rutile germanium oxide, Mn-on-Ge substitution (Mn_Ge), charge 0, spin 3/2, about D2h symmetry, nucleus: Ge with 6 O at 1.87 to 1.91 Å, 2.87 Å from the atom with the most spin, mean of 2 alike; HSE06 hybrid DFT; nuclear quadrupole coupling constant CQ of ⁷³Ge: 17.5 MHz; quadrupole asymmetry parameter: 0.84; Voronoi spin population of the atom: 0.006 electrons; integrated s spin density inside the atomic PAW sphere: 0.005 electrons; p-orbital spin population in the atom's PAW sphere: 0.004 electrons
aluminium nitride (AlN), Ge–N defect pair (Ge_Al–N_i), charge +1, spin 1/2, about Cs symmetry, nucleus: Ge with 4 N at 1.83 to 1.86 Å, part of the defect, 1.83 Å from the atom with the most spin; HSE06 hybrid DFT; nuclear quadrupole coupling constant CQ of ⁷³Ge: -20.3 MHz; quadrupole asymmetry parameter: 0.54; Voronoi spin population of the atom: -0.005 electrons; integrated s spin density inside the atomic PAW sphere: -0.004 electrons; p-orbital spin population in the atom's PAW sphere: -0.010 electrons; atomic d spin population ρd (PAW sphere): 0.005 electrons